DFT results

gaseous HfH2, name: hafnium dihydride; ωB97M-V//ωB97X-D3(BJ); Hf 5d share of the extra electron's orbital in the relaxed anion: 90 %; Hf 6s share of the extra electron's orbital in the relaxed anion: 5 %; share of the extra electron's orbital in the relaxed anion that lies outside the free atoms' occupied shells: 5 %; root-mean-square radius of the extra electron's orbital in the relaxed anion: 1.6 Å
gaseous Hf(NH2)2, name: diamidohafnium; ωB97M-V//ωB97X-D3(BJ) (remark: more diffuse functions might bind the anion more); Hf 5d share of the extra electron's orbital in the relaxed anion: 91 %; share of the extra electron's orbital in the relaxed anion that lies outside the free atoms' occupied shells: 8 %; root-mean-square radius of the extra electron's orbital in the relaxed anion: 1.8 Å
gaseous HfCl3(OCH2CF3), name: trichloro(2,2,2-trifluoroethoxo)hafnium; ωB97M-V//ωB97X-D3(BJ); Hf 5d share of the extra electron's orbital in the relaxed anion: 60 %; Hf 6s share of the extra electron's orbital in the relaxed anion: 25 %; Cl 3p share of the extra electron's orbital in the relaxed anion: 6 %; share of the extra electron's orbital in the relaxed anion that lies outside the free atoms' occupied shells: 8 %; root-mean-square radius of the extra electron's orbital in the relaxed anion: 1.7 Å
gaseous HfCp2Me, name: bis(cyclopentadienyl)(methyl)hafnium; ωB97M-V//ωB97X-D3(BJ) (remark: more diffuse functions might bind the anion more); Hf 5d share of the extra electron's orbital in the relaxed anion: 57 %; C 2p share of the extra electron's orbital in the relaxed anion: 27 %; Hf 6s share of the extra electron's orbital in the relaxed anion: 12 %; root-mean-square radius of the extra electron's orbital in the relaxed anion: 2.2 Å
gaseous HfCp(NH2), name: amido(cyclopentadienyl)hafnium; ωB97M-V//ωB97X-D3(BJ); Hf 5d share of the extra electron's orbital in the relaxed anion: 77 %; C 2p share of the extra electron's orbital in the relaxed anion: 13 %; Hf 6s share of the extra electron's orbital in the relaxed anion: 5 %; share of the extra electron's orbital in the relaxed anion that lies outside the free atoms' occupied shells: 4 %; root-mean-square radius of the extra electron's orbital in the relaxed anion: 1.9 Å
gaseous Hf(NEt2)3, name: tris(diethylamido)hafnium; ωB97M-V//ωB97X-D3(BJ) (remark: more diffuse functions might bind the anion more); Hf 5d share of the extra electron's orbital in the relaxed anion: 39 %; Hf 6s share of the extra electron's orbital in the relaxed anion: 35 %; share of the extra electron's orbital in the relaxed anion that lies outside the free atoms' occupied shells: 15 %; root-mean-square radius of the extra electron's orbital in the relaxed anion: 2.5 Å
gaseous HfI(NMe2), name: (dimethylamido)iodohafnium; ωB97M-V//ωB97X-D3(BJ); Hf 5d share of the extra electron's orbital in the relaxed anion: 91 %; share of the extra electron's orbital in the relaxed anion that lies outside the free atoms' occupied shells: 6 %; root-mean-square radius of the extra electron's orbital in the relaxed anion: 1.6 Å
gaseous Hf(EtCp)(NMe2), name: (dimethylamido)(ethylcyclopentadienyl)hafnium; ωB97M-V//ωB97X-D3(BJ); Hf 5d share of the extra electron's orbital in the relaxed anion: 76 %; C 2p share of the extra electron's orbital in the relaxed anion: 13 %; Hf 6s share of the extra electron's orbital in the relaxed anion: 6 %; root-mean-square radius of the extra electron's orbital in the relaxed anion: 1.9 Å